Simulation summary

Crystal & Symmetry & System & Method & Optical absorption edge taken at α = 1 μm⁻¹ [eV] \\
\hline
monoclinic Cu2SiSe3 & Cc & gap: own, wavelength: 589, thickness: 500 & r²SCAN with independent particles and r²SCANh's gap, where absorption reaches 1 per μm & 1.48 \\